Compound	Symmetry	System	Functional	Calculated electronic band gap [eV]	experiment
SnSi7	P-43m	-	GW (G0W0@PBEsol)	0.62	-
Hf3NbO8	Amm2	+1.5% biaxial strain in the (001) plane	DFT-PBE	0.00	-
monoclinic VAlAs2I2	Cm	under uniaxial strain of -1.5% in the [010] direction	PBE+D3(BJ)	0.00	-
orthorhombic ordered Zr0.25Ti0.75O2	C222	+1.5% [010] uniaxial strain, lateral dimensions fixed	PBEsol+U	2.61	-
tetragonal BaTiO3	P4mm	+1.6% biaxial strain in the (110) plane	GW (G0W0@LDA)	3.35	unstrained BaTiO3 (perovskite, P4mm): band gap = 3.3 eV (approximate)
cubic SnHfLaNaO6	F-43m	-	LAK	3.84	-
orthorhombic MoGeSi	Fdd2	-	BLYP	0.00	-
trigonal Al2NP	P3m1	using the Ga2NP cell parameters	PBE+D3(BJ)	0.00	-